1. Pm-3m SrTl(110) on Fm-3m Cu(110), fit 2: r2SCAN+rVV10 work of separation 1.97 J m⁻², shortest distance across the interface 2.59 Å, contact potential Vc -1.33 eV
2. monolayer MoTeSe stacked on monolayer GaTe: r2SCAN+rVV10 binding energy per unit area 14.6 meV Å⁻², van der Waals gap 3.60 Å, potential step due to the interface dipole 0.122 eV
3. monolayer Bi₂Te₃ stacked on monolayer SnSe: r2SCAN+rVV10 (remark: unreliable, as it has next to no gap) binding energy per unit area 19.3 meV Å⁻², van der Waals gap 3.35 Å, potential step due to the interface dipole 0.104 eV
4. InSb(110) (F-43m)/SrF₂(110) (Fm-3m) heterointerface: r2SCAN+rVV10 with HSE06 band edges barrier height for holes going from the film to the substrate 5.10 eV
5. I41/amd GdVO4(110) on P41212 SiO2(001): r2SCAN+rVV10 shortest distance across the interface 1.66 Å, interface dipole potential step ΔV -3.05 eV
6. Rh₂P(100) (Fm-3m)/Co(100) (Fm-3m): r2SCAN+rVV10 work of separation 4.69 J m⁻², shortest distance across the interface 2.48 Å, contact potential Vc 0.199 eV
7. LiGeS₂ (P-1, No. 2): r2SCAN K0 22 GPa
8. Ti(0001) (P6₃/mmc)/TbAs(100) (Fm-3m): r2SCAN+rVV10 work of separation 2.45 J m⁻², shortest distance across the interface 2.49 Å, contact potential Vc 0.712 eV
9. P-3m1 ZrTe2(0001) on Pm-3m CsPbCl3(100): r2SCAN+rVV10 (remark: this method failed a lab check: work of separation) work of separation 0.255 J m⁻²
10. BaSe(100) (Fm-3m)/ZnS(100) (F-43m) heterointerface: r2SCAN+rVV10 with HSE06 band edges barrier height for holes going from the film to the substrate -0.204 eV, barrier height for electrons going from the substrate to the film -0.941 eV
11. Cs(110) (Im-3m)/TlBiS₂(10-14) (R-3m): r2SCAN+rVV10 (remark: this method failed a lab check: work of separation) work of separation 0.591 J m⁻²
12. Rb₃AuO(100) (Pm-3m)/GaAs(100) (F-43m) heterointerface, coincidence cell 2: r2SCAN+rVV10 with HSE06 band edges barrier height for holes going from the film to the substrate -0.805 eV, barrier height for electrons going from the substrate to the film -1.14 eV